A cadmium dopant on a magnesium site (Cd_Mg) in MgMnSn [P4/nmm] (substituted fraction x = 1/8) was studied in LDA, where its density of states within about 0.4 eV of the Fermi energy equals 0.801 states/eV per atom, its degree of spin polarisation around EF equals -26.94 %, its total spin magnetic moment of the cell equals 24.41 μ_B and its highest spin moment of any atom equals 3.101 μ_B.
A neutral Ag vacancy (site 2 of 3) in Ag5Al3 [C2/m] (24-atom cell) was studied in PBEsol, where its density of states within about 0.4 eV of the Fermi energy equals 0.263 states/eV per atom.